Compound  Space group  Functional  Electronic permittivity
NaPb2SbTe4  Cmmm  DFT (r2SCAN)  18.26